## quartz (SiO2) [#154], vanadium substituting for Si, charge 0, spin 1/2, about C2 symmetry, nucleus: O with 2 Si at 1.61 to 1.62 Å, 3.55 Å from the atom with the most spin, mean of 2 alike
HSE06 results
smallest-magnitude principal value of the ¹⁷O hyperfine tensor: -0.52 MHz
¹⁷O A-tensor eigenvalue of intermediate magnitude: -0.60 MHz
¹⁷O A-tensor eigenvalue of largest magnitude: -1.42 MHz
core-polarisation term of the isotropic ¹⁷O HFCC: 0.03 MHz

## the reactant complex of the gas-phase ligand exchange ZrCl4 + Zn(C2H5)2 → Zr(C2H5)Cl3 + Zn(C2H5)Cl, singlet
ωB97M-V//ωB97X-D3(BJ) results
remark: not checked against measurements
ΔH(298 K) relative to separated reactants: -26.1 kJ/mol

## gas-phase reaction SiMe3(OMe) + HF → SiMe3F + MeOH
r²SCAN-D4//PBE0-D3(BJ) results
remark: not checked against measurements
ΔrH(298 K): -48.6 kJ/mol

## gaseous MoClBr2, name: dibromochloromolybdenum
CCSD(T)//ωB97X-D3(BJ) results
remark: not checked against measurements
vertical ionization potential: 8.85 eV
AIE: 8.74 eV
vertical electron affinity EA_v: 1.98 eV
electron affinity (adiabatic): 2.65 eV
vertical detachment energy of the anion: 3.17 eV

## bulk Cu [Fm-3m], etch reaction Cu(s) + HCl(g) + PMe3(g) → CuCl(PMe3)(g) + 0.5 H2(g)
r²SCAN+rVV10 results
overall reaction energy per atom removed: -0.21 eV

## gas-phase reaction Zr(NHMe)(NMe2)3 → Zr(NMe2)3 + NHMe
r²SCAN-D4//PBE0-D3(BJ) results
remark: not checked against measurements
BDE at 298 K: 360.0 kJ/mol

## Pd(111) slab with a single Mg-for-Pd substitution at 4.5 Å depth
rev-vdW-DF2 results
Δz of Mg from the topmost clean-surface atoms (positive outward): -4.50 angstrom
Mg displacement from the ideal lattice site: 0.01 angstrom
nearest Mg–Pd separation: 2.75 angstrom
Bader effective charge of Mg: 1.54 e
maximum host-atom displacement: 0.03 angstrom

## hydroxyl-terminated α-Al2O3(0001) at a bridging OH coverage of 15.3 nm⁻², C atom (in C2H6AlO; bonded to 2 H, C and Al) of the adsorbed product of the step O-AlEt2* + H2O → O-AlEt(OH)* + C2H6 (earlier: AlEt3 monomer binds at O-H and loses Et as C2H6), adsorption density 0.73 nm⁻²
r²SCAN ΔSCF on r²SCAN+rVV10 geometries results
remark: its lab check passed, but had no case like this; the product may have lower forms
carbon 1s ionisation energy referred to the adsorbate-free surface's vacuum level after calibration against a single measured line: 287.86 eV

## the reaction CH3CH* → CH2CH* + H* on Mo(111)
harmonic transition-state theory on optB88-vdW//rev-vdW-DF2 results
remark: the same calculation in rev-vdW-DF2 missed its lab check on barriers
log10 of the forward rate constant in s⁻¹ at 200 °C: 10.1
log10 of the forward rate constant in s⁻¹ at 300 °C: 10.4
log10 of the forward rate constant in s⁻¹ at 400 °C: 10.6
log10 of the site-normalized backward rate constant in s⁻¹ at unit coverages, 300 °C: 6.9

## gas-phase dissociative ionization e⁻ + AsH2(NEtMe) → AsH(NEtMe)⁺ + H + 2 e⁻
ωB97M-V//ωB97X-D3(BJ) results
remark: not checked against measurements
thermochemical threshold Eth(0 K): 9.48 eV

## β-Si3N4 [P63/m], As on N's site, charge +1, spin 1/2, on the N site with 3 Si at a mean 1.73 Å, about C3h symmetry, nucleus: Si with 3 N at 1.70 to 1.71 Å and 1 As at 2.18 Å, 2.18 Å from the atom with the most spin, mean of 3 alike
HSE06 results
remark: this charge is never the stable one; the isotropic part lacks core polarization
eigenvalue of A(²⁹Si) closest to zero: 18.9 MHz
intermediate-magnitude principal value of the ²⁹Si hyperfine tensor: 19.8 MHz
²⁹Si A-tensor eigenvalue of greatest magnitude: 22.7 MHz

## L12 Ag3Mg, at the r2SCAN equilibrium geometry
HSE06 results
Fermi velocity averaged over the Fermi surface: 15.4 ×10⁵ m/s